HSE06 on r2SCAN geometries gives an extra Zn atom in hydrogenated amorphous silicon, with 10% H (mean over cells' lowest sites) (remark: not checked against measurements; a learned potential made the glass; charge or spin leaves the guest in some cells; an electronic state is unsure; a charge between them is left out, as it didn't stay on the guest) a (2+/0) CTL above the VBM of 0.32 eV.
DFT-r2SCAN gives a vacancy of S in 2H-WS2 in P63/mmc (net spin 0 μB at charge 0 and 1 μB at charge -1) (remark: this method missed its lab check) an acceptor ionization energy (0/-) of 0.89 eV and a (0/-) CTL below the CBM of 0.20 eV.
r2SCAN with HSE06 band edges + a hydrogenic model with r2SCAN's band mass gives interstitial copper (Cuᵢ) in Al₈SbAs₇ in F4̄3m, No. 216 (ordered alloy) (remark: a lower state may be missing; less sure for a partly filled d or f shell) a (+/0) CTL above the VBM of 1.62 eV and a donor ionization energy (+/0) of 0.03 eV.
DFT-r2SCAN gives platinum replacing zirconium (Pt_Zr) in monoclinic zirconium oxide in P2₁/c, No. 14 (total magnetic moment 1 μB for q = -1 and 0 μB for q = -2, metastable configuration at q = -1) (remark: one charge is never the lowest (negative U); this method missed its lab check) a (-/2-) CTL above the VBM of 1.63 eV and a (-/2-) CTL below the CBM of 2.52 eV.
r2SCAN with HSE06 band edges gives interstitial chromium (Crᵢ) in orthorhombic strontium bismuth tantalum oxide in Cmc2₁, No. 36 (remark: a lower state may be missing; less sure for a partly filled d or f shell; the host's gap is unsure) a (5+/4+) CTL above the VBM of 1.84 eV, a (5+/4+) CTL below the CBM of 1.92 eV, a (2+/+) CTL above the VBM of 3.15 eV and a (2+/+) CTL below the CBM of 0.61 eV.
DFT-r2SCAN gives the antimony–antimony complex (Sb_Si–Sb_Si) in diamond cubic elemental silicon in Fd3̄m, No. 227 (spin-polarized, total moment 0 μB at charge state +2 and 1 μB at charge state +1) (remark: the pair isn't bound at some charges; depends on the cell's size; this method missed its lab check) a (2+/+) CTL above the VBM of 0.55 eV and a (2+/+) CTL below the CBM of 0.22 eV.
r2SCAN+rVV10 with spin–orbit coupling gives As substituting for Ga in free-standing monolayer GaS (remark: such values missed their lab check) an acceptor ionization energy (0/-) of 2.25 eV, a (0/-) CTL below the CBM of 0.55 eV, a Fermi-level position of the 0/-1 charge-state transition, with the vacuum level as zero of -4.24 eV, a (-/2-) CTL above the VBM of 2.90 eV, a (-/2-) CTL below the CBM of -0.10 eV and a Fermi-level position of the -1/-2 charge-state transition, with the vacuum level as zero of -3.59 eV.
G₀W₀@r2SCAN + r2SCAN+rVV10 relaxation energies gives titanium replacing magnesium (Ti_Mg) in MgZnSe₂ in P4̄m2, No. 115 (ordered alloy) (remark: less sure for a partly filled d or f shell; the host's gap may be too narrow; not converged with the cell's size; not checked against measurements) a (2+/+) CTL above the VBM of 1.22 eV.
DD-RSH-CAM predicts that interstitial magnesium (Mgᵢ) in Zn₄SeS₃ in P4̄3m, No. 215 (ordered alloy) (remark: a lower state may be missing; the guest may have taken a host atom's site; this method missed its lab check) has a (2+/0) CTL above the VBM of 3.10 eV and a (2+/0) CTL below the CBM of 0.61 eV.
r2SCAN+rVV10 with HSE06 band edges predicts that Be on Mo's site in 2H-MoSe2 in P63/mmc has an acceptor ionization energy (0/-) of 0.28 eV, a (0/-) CTL below the CBM of 1.11 eV, a (-/2-) CTL above the VBM of 1.02 eV and a (-/2-) CTL below the CBM of 0.37 eV.
DFT-HSE06 gives the silicon–tungsten complex (Si_Hf–W_Hf) in monoclinic hafnium dioxide (total magnetic moment 1 μB for q = -1 and 2 μB for q = -2, metastable configuration at q = -2) (remark: may be a broken-symmetry spin state) a (-/2-) CTL above the VBM of 5.03 eV and a (-/2-) CTL below the CBM of 0.69 eV.
r2SCAN with HSE06 band edges gives calcium replacing gallium (Ca_Ga) in luzonite-type Ga₃AlAs₄ (ordered alloy) (remark: this method missed its lab check) an acceptor ionization energy (0/-) of 0.22 eV and a (0/-) CTL below the CBM of 1.45 eV.
DFT-HSE06 predicts that the indium–gallium complex (In_Ga–Gaᵢ) in wurtzite gallium mononitride in P6₃mc, No. 186 (charge-state-specific ground-state geometry) (remark: not checked against measurements) has a (3+/+) CTL above the VBM of 2.06 eV, a rate of change with pressure of ET − EV for the (+3/+1) level of 14 meV/GPa and a d(EC − ET)/dp, +3/+1 level of 24 meV/GPa.
DD-r2SCAN predicts that Cu on Ti's site in rutile TiO2 in P42/mnm (net spin 5 μB at charge +2 and 4 μB at charge +1, in a metastable form at charge +1) (remark: the same atoms are lower as another defect; depends on the cell's size; the host itself traps this carrier about as well) has a (2+/+) CTL above the VBM of 0.44 eV and a (2+/+) CTL below the CBM of 3.04 eV.
DD-r2SCAN gives the hafnium–hydrogen complex (Hf_Al–Hᵢ) in θ-aluminium oxide (charge-state-specific ground-state geometry) (remark: not checked against measurements) an acceptor ionization energy (0/-) of 7.39 eV, a rate of change with pressure of ET − EV for the (0/-1) level of 9 meV/GPa and a d(EC − ET)/dp, 0/-1 level of 36 meV/GPa.
DD-r2SCAN gives Ca on Al's site next to a vacancy of N in wurtzite AlN in P63mc (net spin 1 μB at charge -1 and 0 μB at charge -2) a (-/2-) CTL above the VBM of 5.87 eV and a (-/2-) CTL below the CBM of 0.78 eV.